Calculations on B$_2$NP (P3m1, no. 156) with GFN1-xTB (tight binding) yield an elastic stiffness constant C$_{13}$ of 80.06 GPa, an elastic stiffness constant C$_{33}$ of 621.4 GPa, an elastic stiffness constant C$_{44}$ of 149.1 GPa, a ν$_H$ of 0.184, a calculated Vickers hardness (empirical relation) of 26.31 GPa and an isotropic aggregate V$_P$ of 12.08 km/s.
Calculations on Mg2ScPd3 (P4/mmm) with DFT-PBEsol yield a formation energy from the elements of -0.8 eV atom⁻¹.
Calculations on In2SbAs (I-42d) with DFT-r2SCAN yield a volume per atom of 32 A^3/atom.
With DFT-HSE06, we obtain for InPt$_2$Mg (I4/mmm, no. 139) ((001) in-plane biaxial strain of -1.5%) a softest optical mode frequency at q = 0 (negative if unstable) of 83.41 cm-1.
Calculations on Hg$_5$STe$_4$ (R3m, no. 160) with Stillinger-Weber (force field) yield a B$_0$ of 46 GPa.
With DFT-r2SCAN, we obtain for Sr9P5N (Cm) a formation energy from the elements of -1.1 eV atom⁻¹.
With DFT-PBEsol, we obtain for InCdTlCl$_6$ (P312, no. 149) (in the unit cell of TlHgInCl$_6$) (remark: without LO-TO splitting) a highest-frequency Γ mode without LO–TO splitting of 258 cm-1.
Calculations on Sn4SSeTe2 (R-3m) (at 3 GPa) with DFT-r2SCAN yield a unit-cell edge length a of 4.276 Å, a lattice parameter c of 41.48 Å, a crystal density of 6.379 g/cc, a mean nearest-neighbour distance of 2.972 Å, a min. S–1NN distance of 2.889 Å and a maximum first-shell bond length around sulfur of 2.889 Å.
With MACE-MPA-0 (machine-learned potential), we obtain for Ru3As2 (P-3m1) (remark: without LO-TO splitting) a highest-frequency Γ mode without LO–TO splitting of 262 cm-1.
With DFT-r2SCAN, we obtain for CuCd$_2$Pt$_3$ (P$\bar{3}$m1, no. 164) a formation energy from the elements of -0.2 eV atom⁻¹.
Calculations on SnNb$_2$S$_3$Se$_3$ (P3m1, no. 156) with rVV10 yield an elastic stiffness constant C$_{33}$ of 46.80 GPa, an elastic stiffness constant C$_{44}$ of 13.30 GPa and a ν$_H$ of 0.249.
Calculations on Al$_2$CuRh$_2$ (P3m1, no. 156) with DFT-PBEsol yield a volume per atom of 15 A^3/atom.
Calculations on AgCuTi$_4$Zr$_6$ (I4/mmm, no. 139) with DFT-PBEsol (remark: without LO-TO splitting) yield a highest-frequency Γ mode without LO–TO splitting of 230 cm-1.
With DFT-r2SCAN, we obtain for In4AlGaP2As4 (Cm) (-0.75% biaxial strain in the (001) plane) a calculated minimum direct band gap of 0.674 eV.
Calculations on Sc$_2$N (I4$_1$/amd, no. 141) with DFT-PBEsol yield a volume per atom of 16 A^3/atom.
Calculations on PtTi$_2$ScN (I4/mcm, no. 140) with DFT (LDA) (remark: doubtful: the average over energy may be far from the value at the Fermi level itself, and can even change the other way) yield a DOS near E$_F$ (about ±0.2 eV) of 0.464 states/eV per atom.
With PET-OMAD-S (machine-learned potential), we obtain for Ga$_4$ZnAs$_4$S (R3m, no. 160) (remark: without LO-TO splitting) a highest-frequency Γ mode without LO–TO splitting of 335 cm-1.
Calculations on RbHgBiF6 (P312) with DFT-r2SCAN yield a softest optical mode frequency at q = 0 (negative if unstable) of -54.40 cm-1, an orientationally averaged electronic relative permittivity ε$_r$,∞ of 2.367, a long-wavelength index of refraction (isotropic average) of 1.538 and a birefringence (n$_e$ − n$_o$) of -0.163.
Calculations on Ru$_5$TaSi$_4$ (P4/mmm, no. 123) ((110) in-plane biaxial strain of -0.75%) with DFT-r2SCAN (remark: doubtful) yield a strain energy per atom of 1.802 meV per atom.
With DFT (LDA), we obtain for Fe$_5$Hf (F$\bar{4}$3m, no. 216) (P = 7.5 GPa) a volume per atom of 12 A^3/atom.
With DFT-PBEsol, we obtain for LiScAuAl (F-43m) a B$_0$ of 100 GPa.
Calculations on Pd5InP (P4/mmm) with r2SCAN+rVV10 yield a DOS near E$_F$ (about ±0.2 eV) of 0.148 states/eV per atom.
With DFT-r2SCAN, we obtain for ZrHf$_3$S$_8$ (P2/m, no. 10) (remark: doubtful: two programs disagree under PBEsol) a volume per atom of 22 A^3/atom.
With DFT-HSE06, we obtain for Pb3SeO4I2 (Amm2) a calculated energy band gap of 2.2 eV.